{"formula": "U4N4ICl3", "sg": "I4mm", "xc": "DFT-PBEsol", "remark": "doubtful: the cell and its end members may not have kept one structure", "energy relative to the composition-weighted average of UNCl and UNI in their P4/nmm forms [meV/atom]": 12.01}